DFT results

| Formula | Space group | Case | Method | Remark | Result |
|---|---|---|---|---|---|
| BaHfS3 | Pnma | (001) surface, 6.9 Å film | DFT (PBEsol) | - | average nearest-neighbor distance ⟨dNN⟩ 2.539 Å; film thickness measured between the outermost atomic centers 6.191 Å; minimum nearest-neighbour distance 2.331 Å |
| Fe1 La1 Si2(001) surface | Cmcm | 10.0 Å film | DFT (PBEsol) | - | average nearest-neighbor distance ⟨dNN⟩ 2.457 Å; film thickness measured between the outermost atomic centers 8.250 Å; minimum nearest-neighbour distance 2.218 Å |
| Nb7 S12 | C2/m | 2D sheet, 1 layer | r²SCAN+D3(BJ) | - | average nearest-neighbor distance ⟨dNN⟩ 2.463 Å; height difference Δz between the highest and lowest atoms 9.321 Å; unit-cell parameter a 5.753 Å |
| Al4 As4 Ga1 Sb1(100) surface | I-4m2 | 8.2 Å film | hybrid DFT (HSE06) | - | average nearest-neighbor distance ⟨dNN⟩ 2.458 Å; film thickness measured between the outermost atomic centers 6.974 Å; minimum nearest-neighbour distance 2.422 Å |
| Ba2 Mg1 Sn6(10-10) surface | P-3m1 | 18.0 Å film | DFT (r2SCAN) | - | average nearest-neighbor distance ⟨dNN⟩ 3.121 Å; film thickness measured between the outermost atomic centers 16.31 Å; minimum nearest-neighbour distance 2.904 Å |
| Nb1 Re1 S2 Te2(110) surface | Imm2 | 15.3 Å film | DFT (PBEsol) | - | average nearest-neighbor distance ⟨dNN⟩ 2.476 Å; film thickness measured between the outermost atomic centers 14.68 Å; minimum nearest-neighbour distance 2.302 Å |
| Cs1 Te2 Ti1(001) surface | C2/c | 5.9 Å film | hybrid DFT (HSE06) | - | average nearest-neighbor distance ⟨dNN⟩ 2.924 Å; film thickness measured between the outermost atomic centers 4.639 Å; minimum nearest-neighbour distance 2.513 Å |
| Mg1 Pd1 Pt1 Zr1(110) surface | F-43m | 6.9 Å film | DFT (r2SCAN) | - | average nearest-neighbor distance ⟨dNN⟩ 2.731 Å; film thickness measured between the outermost atomic centers 4.953 Å; minimum nearest-neighbour distance 2.658 Å |
| Ir1 P1 Te1(010) surface | Pca21 | 6.1 Å film | hybrid DFT (HSE06) | - | average nearest-neighbor distance ⟨dNN⟩ 2.364 Å; film thickness measured between the outermost atomic centers 4.492 Å; minimum nearest-neighbour distance 2.281 Å |
| Ru1 V1 | - | thin film exposing the (110) face, about 8 Å thick, with Fe for the outermost Ru | DFT (PBEsol) | doubtful | average nearest-neighbor distance ⟨dNN⟩ 2.416 Å; height difference Δz between the highest and lowest atoms 6.250 Å; nearest-neighbour separation between a substitutional atom and the host film 2.271 Å |
| O4 Sn1 Zr1(100) surface | I-4m2 | 4.0 Å film | hybrid DFT (HSE06) | - | average nearest-neighbor distance ⟨dNN⟩ 1.979 Å; film thickness measured between the outermost atomic centers 3.375 Å; minimum nearest-neighbour distance 1.918 Å |
| F4 Zr1(001) surface | P21/c | 15.3 Å film | hybrid DFT (HSE06) | - | average nearest-neighbor distance ⟨dNN⟩ 2.026 Å; film thickness measured between the outermost atomic centers 16.13 Å; minimum nearest-neighbour distance 1.872 Å |
| Ag2 Ca1 F8 Zn1(010) surface | C2/m | 10.3 Å film | DFT (r2SCAN) | - | average nearest-neighbor distance ⟨dNN⟩ 2.053 Å; film thickness measured between the outermost atomic centers 9.245 Å; minimum nearest-neighbour distance 1.904 Å |
| Br3 In1 Mg1(001) surface | Pnma | 15.1 Å film | DFT (r2SCAN) | - | average nearest-neighbor distance ⟨dNN⟩ 2.735 Å; film thickness measured between the outermost atomic centers 14.18 Å; minimum nearest-neighbour distance 2.601 Å |
| wurtzite AlP | P63mc | (11-20) surface, 7.7 Å film | DFT (r2SCAN) | - | average nearest-neighbor distance ⟨dNN⟩ 2.317 Å; film thickness measured between the outermost atomic centers 6.113 Å; minimum nearest-neighbour distance 2.292 Å |
| KIrF6 | R-3m | (11-20) surface, 7.6 Å film | hybrid DFT (HSE06) | - | average nearest-neighbor distance ⟨dNN⟩ 1.997 Å; film thickness measured between the outermost atomic centers 6.719 Å; minimum nearest-neighbour distance 1.854 Å |
| C1 F1 Fr1 O3 Pb1(11-20) surface | P-6m2 | 13.5 Å film | hybrid DFT (HSE06) | - | average nearest-neighbor distance ⟨dNN⟩ 1.880 Å; film thickness measured between the outermost atomic centers 13.46 Å; minimum nearest-neighbour distance 1.251 Å |
| Ca1 N2 Ta1(11-20) surface | R-3m | 9.4 Å film | DFT (r2SCAN) | - | average nearest-neighbor distance ⟨dNN⟩ 2.127 Å; film thickness measured between the outermost atomic centers 8.416 Å; minimum nearest-neighbour distance 1.999 Å |
| O2 Te1(100) surface | Ima2 | 10.4 Å film | hybrid DFT (HSE06) | - | average nearest-neighbor distance ⟨dNN⟩ 1.870 Å; film thickness measured between the outermost atomic centers 9.001 Å; minimum nearest-neighbour distance 1.791 Å |
| Ga1 La2 Ni2(100) surface | Cmmm | 9.8 Å film | DFT (r2SCAN) | - | average nearest-neighbor distance ⟨dNN⟩ 2.620 Å; film thickness measured between the outermost atomic centers 7.901 Å; minimum nearest-neighbour distance 2.457 Å |
| Ba2 Bi2 Sn1(001) surface | Immm | 15.3 Å film | DFT (r2SCAN) | - | average nearest-neighbor distance ⟨dNN⟩ 3.387 Å; film thickness measured between the outermost atomic centers 14.28 Å; minimum nearest-neighbour distance 3.184 Å |
| Ag4 Cu1 S2(0001) surface | R-3m | 7.1 Å film | DFT (r2SCAN) | - | average nearest-neighbor distance ⟨dNN⟩ 2.487 Å; film thickness measured between the outermost atomic centers 4.492 Å; minimum nearest-neighbour distance 2.246 Å |
| Ti2TaCo3 | Imma | (001) surface, 11.8 Å film | DFT (r2SCAN) | - | average nearest-neighbor distance ⟨dNN⟩ 2.483 Å; film thickness measured between the outermost atomic centers 10.24 Å; minimum nearest-neighbour distance 2.362 Å |
| K2Ti2O5 | C2/m | (010) surface, 7.5 Å film | hybrid DFT (HSE06) | - | average nearest-neighbor distance ⟨dNN⟩ 1.958 Å; film thickness measured between the outermost atomic centers 6.141 Å; minimum nearest-neighbour distance 1.693 Å |
| In1 Pt5(010) surface | Cmmm | 11.9 Å film | DFT (r2SCAN) | - | average nearest-neighbor distance ⟨dNN⟩ 2.768 Å; film thickness measured between the outermost atomic centers 9.876 Å; minimum nearest-neighbour distance 2.759 Å |
| Rh3 Ta1(0001) surface | P63/mmc | 8.8 Å film | DFT (r2SCAN) | - | average nearest-neighbor distance ⟨dNN⟩ 2.620 Å; film thickness measured between the outermost atomic centers 6.570 Å; minimum nearest-neighbour distance 2.595 Å |
| V4ZnAlC2 | P-6m2 | (11-20) surface, 7.2 Å film | DFT (r2SCAN) | - | average nearest-neighbor distance ⟨dNN⟩ 2.121 Å; film thickness measured between the outermost atomic centers 5.852 Å; minimum nearest-neighbour distance 1.904 Å |
| PtCuAl4 | C2/m | (100) surface, 20.2 Å film | DFT (r2SCAN) | - | average nearest-neighbor distance ⟨dNN⟩ 2.488 Å; film thickness measured between the outermost atomic centers 18.05 Å; minimum nearest-neighbour distance 2.439 Å |
| Ni4 Pd4 Rh1 | - | thin film exposing the (100) face, about 8 Å thick (on the ordered crystal's own axes), with Au for the outermost Ni | DFT (PBEsol) | - | average nearest-neighbor distance ⟨dNN⟩ 2.600 Å; height difference Δz between the highest and lowest atoms 7.090 Å; nearest-neighbour separation between a substitutional atom and the host film 2.639 Å |
| Ru2 W1(001) surface | I41/amd | 5.9 Å film | DFT (r2SCAN) | - | average nearest-neighbor distance ⟨dNN⟩ 2.656 Å; film thickness measured between the outermost atomic centers 3.827 Å; minimum nearest-neighbour distance 2.634 Å |
| SrCaSb | I4/mmm | (100) surface, 12.1 Å film | DFT (r2SCAN) | - | average nearest-neighbor distance ⟨dNN⟩ 3.284 Å; film thickness measured between the outermost atomic centers 10.48 Å; minimum nearest-neighbour distance 3.123 Å |
| 211 MAX phase Hf2AlC(10-10) surface | - | 8.4 Å film | DFT (r2SCAN) | - | average nearest-neighbor distance ⟨dNN⟩ 2.366 Å; film thickness measured between the outermost atomic centers 7.005 Å; minimum nearest-neighbour distance 2.183 Å |